Al2BiSbTe4 (P2/m), P = 3 GPa by MACE-MPA-0 (machine-learned potential) (remark: without LO-TO splitting) -> highest Γ-point phonon frequency 256 1/cm